Q: What does r2SCAN give for CrV$_{11}$B$_8$ (P2/m)?
A: The elastic constant (C44) is 235 GPa, the elastic constant (C55) is 208 GPa, the elastic constant (C66) is 235 GPa, the elastic constant (C15) is 1.8 GPa, the elastic constant (C25) is 0.0 GPa and the elastic constant (C35) is -1.8 GPa.